Computed values

- bare m-HfO₂(1̄11) surface, O atom (in C5H7O2; bonded to C, and to Hf of the surface; one of 2 alike) of reacted acetylacetone (enol) (split into C5H7O2 (on Hf) and H (on O)), surface coverage 0.76 nm⁻²: PBEsol ΔSCF on r2SCAN+rVV10 geometries (remark: its lab check passed, but had no case like this; other products may be lower) oxygen 1s ionisation energy referred to the adsorbate-free surface's vacuum level after calibration against a single measured line 536.88 eV, XPS chemical shift of O 1s from the substrate component 1.23 eV
- am-SiO₂ with a surface OH concentration of 4.1 per nm², surface O atom (bonded to H and Si, and to Hf of the adsorbate; donating an H bond to O; 1.3 Å below the adsorbate-free surface's top heavy atom; one of 2 alike) beside intact adsorbed HfCl4, surface coverage 0.69 nm⁻²: HSE06 ΔSCF on r2SCAN+rVV10 geometries (remark: its lab check passed, but had no case like this; one small patch, and a learned potential made the glass; the surface is metastable, as it has a lower form) oxygen 1s ionisation energy referred to the adsorbate-free surface's vacuum level after calibration against a single measured line 539.12 eV, XPS chemical shift of O 1s from the substrate component 0.95 eV
- amorphous Al2O3 with 7.2 OH per nm², surface O atom (bonded to H and Al, and to Si of the adsorbate; 0.2 Å below the adsorbate-free surface's top heavy atom) beside intact adsorbed SiF2, coverage 0.90 per nm²: HSE06 ΔSCF on r2SCAN+rVV10 geometries (remark: its lab check passed, but had no case like this; one small patch, and a learned potential made the glass; the surface is metastable, as it has a lower form; a bond of the surface opens) oxygen 1s ionisation energy referred to the adsorbate-free surface's vacuum level after calibration against a single measured line 538.36 eV, XPS chemical shift of O 1s from the substrate component 2.37 eV